{"compound": "clean Ru(0001)", "system": "reaction [C6H17N2Si]* + Hf(OtBu)4 → OtBu* + [C6H17N2Si]Hf(OtBu)3* (Hf(OtBu)4 = tetrakis(tert-butoxo)hafnium) at a full inhibitor layer of bis(dimethylamino)dimethylsilane (bound by SiMe2(NMe2)2 → SiC6H17N2* + ½ H2; 1.9 per nm²), 1.57 nm² cell, gas at 10 Pa", "method": "transition-state theory on rev-vdW-DF2//r²SCAN+rVV10", "remark": "not checked against measurements; a structure isn't fully relaxed; from a constrained structure, not a true saddle; the final products' energy is unknown; with estimated vibrations", "log10 of the net turnover frequency in s⁻¹ at 150 °C, neglecting competing reactions": -48.6, "log10 of the net turnover frequency in s⁻¹ at 250 °C, neglecting competing reactions": -40.3, "log10 of the net turnover frequency in s⁻¹ at 350 °C, neglecting competing reactions": -34.7}
{"compound": "clean W(110)", "system": "reaction [S]* + MoCp2H2 → H* + [S]MoH(C5H5)2* (MoCp2H2 = bis(cyclopentadienyl)dihydridomolybdenum) at a full inhibitor layer of butanethiol (bound by BuSH → C4H9* + S* + ½ H2; 2.7 per nm²), 1.48 nm² cell, gas at 10 Pa", "method": "transition-state theory on r²SCAN+rVV10", "remark": "not checked against measurements; a spectator ligand has slipped on or left its metal; with estimated vibrations", "log10 of the net turnover frequency in s⁻¹ at 150 °C, neglecting competing reactions": -26.4, "log10 of the net turnover frequency in s⁻¹ at 250 °C, neglecting competing reactions": -21.5, "log10 of the net turnover frequency in s⁻¹ at 350 °C, neglecting competing reactions": -18.2}